* NbTiSiGe [Pmmm, orthorhombic], at 2.5 GPa: DFT (r2SCAN) DOS near EF (about ±0.2 eV) 0.536 states/eV per atom, average Fermi velocity 5.023 10⁵ m/s
* ordered W₀.₂₅Mo₀.₇₅S₂ [Pmm2, orthorhombic], -1.2% biaxial strain in the (010) plane: HSE06@PBE theoretical band gap Eg 1.29 eV
* hcp cadmium, -2% biaxial strain in the (0001) plane: MACE-MPA-0 (machine-learned potential) min. optical phonon freq. at Γ (imag. as negative) 29.75 cm^-1
* GeWO₅ [Amm2, orthorhombic]: DFT (LDA) (remark: doubtful: it includes the strain energy of another functional's geometry) ΔEf -2.01 eV atom⁻¹
* CrMo₇N₈ [P3m1, trigonal]: DFT-PBE DOS near EF (about ±0.4 eV) 0.443 states/eV per atom
* ordered In₀.₅Al₀.₅N [P3m1, trigonal]: DFT (r2SCAN) theoretical band gap Eg 1.37 eV; vs measured: In0.5Al0.5N (alloy, wurtzite, P63mc): optical gap 2.56 eV (film, sputtered on sapphire, degenerate n-type 10^20-10^21 cm-3, Burstein-Moss shifted)
* Ta3Nb5N8 [Imm2]: PET-OMAD-S (machine-learned potential) bulk modulus B 302 GPa
* ordered Ba₀.₅Sr₀.₅TiO₃ [Fm3̄m, cubic]: MACE-MPA-0+D3(BJ) (machine-learned potential) (remark: without LO-TO splitting) ω_max(Γ) 783 cm^-1
* VNbO4 [Cmmm], -0.5% biaxial strain in the (001) plane: DFT-PBEsol total magnetic moment per atom 0.31 μB/atom
* YAl₃O₆ [R3, rhombohedral], +1.6% uniaxial strain along [0001]: DFT (r2SCAN) conduction-band effective mass 0.46 mₑ
* α-VSO₅, no spin: r²SCAN+rVV10 (remark: doubtful: it includes the strain energy of another functional's geometry) ΔE with respect to the FM-initialized state 689.9 meV per V atom
* NiBrI [R3m, rhombohedral], -1.5% biaxial strain in the (0001) plane: DFT-PBE largest single-site spin moment (m_max) 1.246 μ_B
* Al₄ZrC₄ [P3̄m1, trigonal], -1% uniaxial strain along [1-100]: DFT (r2SCAN) DOS near EF (about ±0.4 eV) 0.104 states/eV per atom, strain energy 1.186 meV/atom, uniaxial normal stress (compression negative) -3.251 GPa
* lanthanum lutetium oxide [P3m1, trigonal]: MACE-MPA-0 (machine-learned potential) (remark: without LO-TO splitting) ω_max(Γ) 504 cm^-1
* In2GaAlP4 [I-4], -2% biaxial strain in the (100) plane: DFT-PBEsol atomic volume 22.2 Å³/atom
* BaFe2PAs [I4mm]: DFT (r2SCAN) lattice parameter along the a axis 3.849 Å, c lattice constant 12.55 Å, calculated density 6.340 g/cm3, mean nearest-neighbour (NN) spacing 2.442 Å, minimum distance from Ba to its nearest neighbors 3.374 Å, longest Ba bond length in the first coordination shell 4.281 Å
* BaCo3Tl2Pb4 [Cmcm]: DFT-PBE largest single-site spin moment (m_max) 1.020 μ_B
* CsBiF₄ [R3̄m, rhombohedral]: DFT (LDA) direction-averaged hole mass mh (harmonic mean) 1.681 mₑ, VRH shear modulus G 22.50 GPa, Hill Young's modulus EH 60.20 GPa, C11 97.12 GPa, C12 54.45 GPa
* LaRhGe3 [I4mm], +3% biaxial strain in the (110) plane: DFT-PBEsol atomic volume 20.1 Å³/atom
* Cu4GeSiSb4 [Amm2]: PET-OMAD-S (machine-learned potential) (remark: doubtful: it relaxed to a cell whose proportions differ from the given one's by over 8%) atomic volume 19.7 Å³/atom
* ordered Ga₀.₅Al₀.₅Sb [P4̄m2, tetragonal], -3% biaxial strain in the (001) plane: PET-OMAD-S (machine-learned potential) atomic volume 27.9 Å³/atom
* zinc-blende aluminum phosphide, +1.6% uniaxial strain along [110]: B3LYP theoretical band gap Eg 2.86 eV; vs measured: unstrained AlP (adamantine, F-43m): band gap 2.41 eV (300 K)
* ZrTi₂MoN₄ [R3m, rhombohedral]: DFT-PBE atomic volume 10.4 Å³/atom
* barium monosilicide [Cmcm, orthorhombic]: DFT-PBEsol (remark: without LO-TO splitting) ω_max(Γ) 349 cm^-1